r²SCAN+rVV10 run on 180° wall between polar domains on the (10-10) plane of wurtzite InN, zigzag inversion domain wall, IDB* model (remark: one structure has almost no gap) finished: mean bond length of In (inside a domain) = 2.158 Å, mean bond length of In (at the wall) = 2.154 Å, mean bond length of In (at the moving wall's transition state) = 2.141 Å